{"formula": "gaseous Ru(acac)2(CO)⁻", "case": "doublet, anion of: bis(acetylacetonato)(carbonyl)ruthenium", "xc": "ωB97X-D3(BJ)", "net atomic charge of ruthenium in the Hirshfeld scheme [e]": 0.30, "least positive Hirshfeld charge on one acetylacetonato ligand [e]": -0.52, "most positive Hirshfeld charge on one acetylacetonato ligand [e]": -0.47, "Hirshfeld partial charge on the carbonyl (CO) ligand [e]": -0.32, "Hirshfeld atomic spin population of ruthenium": 0.89, "lowest Hirshfeld spin population on one acetylacetonato ligand": 0.03}
{"formula": "gaseous RuCl2(CO)⁺", "case": "quartet, cation of: carbonyldichlororuthenium", "xc": "ωB97X-D3(BJ)", "remark": "a ground state's spin is unsure", "net atomic charge of ruthenium in the Hirshfeld scheme [e]": 0.74, "partial charge per Cl atom (Hirshfeld) [e]": 0.00, "Hirshfeld partial charge on the carbonyl (CO) ligand [e]": 0.25, "Hirshfeld atomic spin population of ruthenium": 2.19, "Hirshfeld N_α − N_β for each Cl atom": 0.39, "Hirshfeld spin population on the carbonyl ligand": 0.03}
{"formula": "gaseous Ru(allyl)Cl(CO)", "case": "name: (allyl)(carbonyl)chlororuthenium", "xc": "ωB97X-D3(BJ)", "net atomic charge of ruthenium in the Hirshfeld scheme [e]": 0.39, "Hirshfeld partial charge on the allyl moiety [e]": -0.03, "net atomic charge of chlorine in the Hirshfeld scheme [e]": -0.30, "Hirshfeld partial charge on the carbonyl (CO) ligand [e]": -0.06}
{"formula": "gaseous RuS2⁻", "case": "quartet, anion of: ruthenium disulfide", "xc": "ωB97X-D3(BJ)", "remark": "a ground state's spin is unsure", "net atomic charge of ruthenium in the Hirshfeld scheme [e]": 0.07, "partial charge per S atom (Hirshfeld) [e]": -0.54, "Hirshfeld atomic spin population of ruthenium": 2.31, "Hirshfeld N_α − N_β for each S atom": 0.35}
{"formula": "gaseous RuO2I⁺", "case": "triplet, cation of: iododioxoruthenium", "xc": "ωB97X-D3(BJ)", "remark": "a ground state's spin is unsure", "net atomic charge of ruthenium in the Hirshfeld scheme [e]": 0.88, "partial charge per O atom (Hirshfeld) [e]": -0.16, "net atomic charge of iodine in the Hirshfeld scheme [e]": 0.44, "Hirshfeld atomic spin population of ruthenium": 0.98, "Hirshfeld N_α − N_β for each O atom": 0.13, "Hirshfeld atomic spin population of iodine": 0.77}
{"formula": "gaseous Ru(NH3)⁻", "case": "quartet, in loosely held pieces, anion of: ammineruthenium", "xc": "ωB97X-D3(BJ)", "net atomic charge of ruthenium in the Hirshfeld scheme [e]": -0.86, "Hirshfeld atomic spin population of ruthenium": 3.00}
{"formula": "gaseous RuO2Cl2⁻", "case": "doublet, anion of: dichlorodioxoruthenium", "xc": "ωB97X-D3(BJ)", "net atomic charge of ruthenium in the Hirshfeld scheme [e]": 0.55, "partial charge per O atom (Hirshfeld) [e]": -0.42, "partial charge per Cl atom (Hirshfeld) [e]": -0.35, "Hirshfeld atomic spin population of ruthenium": 0.46, "Hirshfeld N_α − N_β for each O atom": 0.29, "Hirshfeld N_α − N_β for each Cl atom": -0.01}
{"formula": "gaseous RuOBr⁻", "case": "quintet, anion of: bromooxoruthenium", "xc": "ωB97X-D3(BJ)", "net atomic charge of ruthenium in the Hirshfeld scheme [e]": 0.12, "net atomic charge of oxygen in the Hirshfeld scheme [e]": -0.57, "net atomic charge of bromine in the Hirshfeld scheme [e]": -0.54, "Hirshfeld atomic spin population of ruthenium": 3.22, "Hirshfeld atomic spin population of oxygen": 0.65, "Hirshfeld atomic spin population of bromine": 0.13}